DFT (r2SCAN) gives La6RhAu2C (P21/c) a La–C nearest-neighbor distance of 2.63 Å, a La–Rh nearest-neighbor distance of 2.85 Å and a La–Au nearest-neighbor distance of 3.12 Å.
r²SCAN+rVV10 gives Ca2EuAsCl3 (P4/mmm) a Ca–As nearest-neighbor distance of 2.88 Å, a Ca–Cl nearest-neighbor distance of 2.88 Å and a Eu–Cl nearest-neighbor distance of 2.88 Å.
DFT (r2SCAN) predicts that ordered SrGa₁.₅Al₀.₅ (Fmmm, orthorhombic) has a shortest Ga–Ga bond length of 2.49 Å, a Ga–Al nearest-neighbor distance of 2.52 Å, a Sr–Ga nearest-neighbor distance of 3.44 Å and a Sr–Al nearest-neighbor distance of 3.48 Å.
DFT (r2SCAN) gives Ca3Au7Si2 (P2/m) an Au–Si nearest-neighbor distance of 2.41 Å, a shortest Au–Au bond length of 2.72 Å, a Ca–Au nearest-neighbor distance of 3.09 Å and a Ca–Si nearest-neighbor distance of 3.09 Å.
r²SCAN+rVV10 gives PrHI₂ (R3m, rhombohedral) a Pr–H nearest-neighbor distance of 2.39 Å and a Pr–I nearest-neighbor distance of 3.23 Å.
DFT (r2SCAN) gives Co24Pt5 (I-43m) a shortest Co–Co bond length of 2.26 Å and a Co–Pt nearest-neighbor distance of 2.56 Å.
r²SCAN+rVV10 gives Rb₂Pd₃Se₄ (Fddd, orthorhombic) a Pd–Se nearest-neighbor distance of 2.46 Å and a Rb–Se nearest-neighbor distance of 3.56 Å.
DFT (r2SCAN) gives Mg₃CuAg₄ (I4/mmm, tetragonal) a Cu–Ag nearest-neighbor distance of 2.76 Å and a Mg–Ag nearest-neighbor distance of 2.76 Å.
DFT (r2SCAN) predicts that La₂Cu₅Al₁₂ (R3̄m, rhombohedral) has a Cu–Al nearest-neighbor distance of 2.58 Å, a shortest Cu–Cu bond length of 2.58 Å and a La–Al nearest-neighbor distance of 3.26 Å.
r²SCAN+rVV10 predicts that Ca₃Ga₂Cl₈ (C2/m, monoclinic) has a Ca–Cl nearest-neighbor distance of 2.70 Å and a Ga–Cl nearest-neighbor distance of 2.84 Å.
DFT (r2SCAN) predicts that Pt₂PdSn (P4/mmm, tetragonal) has a Pd–Sn nearest-neighbor distance of 2.84 Å and a shortest Pt–Pt bond length of 2.84 Å.
DFT (r2SCAN) gives Sc₇Cu₂Te₂ (Imm2, orthorhombic) a Sc–Cu nearest-neighbor distance of 2.65 Å and a Sc–Te nearest-neighbor distance of 2.94 Å.
DFT (r2SCAN) gives LiCaYS₃ (C2/m, monoclinic) a Li–S nearest-neighbor distance of 2.42 Å, an Y–S nearest-neighbor distance of 2.69 Å and a Ca–S nearest-neighbor distance of 2.88 Å.
DFT (r2SCAN) predicts that KMgGaF₆ (Imma, orthorhombic) has a Ga–F nearest-neighbor distance of 1.87 Å, a Mg–F nearest-neighbor distance of 1.93 Å and a K–F nearest-neighbor distance of 2.70 Å.
DFT (r2SCAN) gives Er₂ReC₂ (Pnma, orthorhombic) a Re–C nearest-neighbor distance of 1.91 Å and an Er–C nearest-neighbor distance of 2.46 Å.
r²SCAN+U predicts that Ta₂WO₆ (P4₂/mnm, tetragonal) has a Ta–O nearest-neighbor distance of 1.98 Å and a W–O nearest-neighbor distance of 2.14 Å.
DFT (r2SCAN) gives YCoGa₂ (Cmmm, orthorhombic) a Co–Ga nearest-neighbor distance of 2.38 Å and an Y–Ga nearest-neighbor distance of 3.06 Å.
DFT (r2SCAN) gives ScWSi (Pnma, orthorhombic) a W–Si nearest-neighbor distance of 2.53 Å and a Sc–Si nearest-neighbor distance of 2.75 Å.
r²SCAN+U predicts that KMn₃AlO₈ (Cm, monoclinic) has a Mn–O nearest-neighbor distance of 1.82 Å, an Al–O nearest-neighbor distance of 1.86 Å and a K–O nearest-neighbor distance of 2.82 Å.
r²SCAN+rVV10 gives Mg₂SeBr₂ (P3̄m1, trigonal) a Mg–Br nearest-neighbor distance of 2.67 Å and a Mg–Se nearest-neighbor distance of 2.73 Å.
DFT (r2SCAN) predicts that La₂Cr₃Si₄ (P2₁/c, monoclinic) has a shortest Si–Si bond length of 2.41 Å, a Cr–Si nearest-neighbor distance of 2.43 Å and a La–Si nearest-neighbor distance of 3.11 Å.
DFT (r2SCAN) gives TaNiIr (P6₃/mmc, hexagonal) a Ta–Ni nearest-neighbor distance of 2.45 Å and a shortest Ir–Ir bond length of 2.68 Å.
DFT (r2SCAN) gives PdSnSe (Pca2₁, orthorhombic) a Pd–Se nearest-neighbor distance of 2.60 Å and a Pd–Sn nearest-neighbor distance of 2.65 Å.
DFT (r2SCAN) gives Ca4In2Al (R-3m) a Ca–In nearest-neighbor distance of 3.24 Å and a Ca–Al nearest-neighbor distance of 3.27 Å.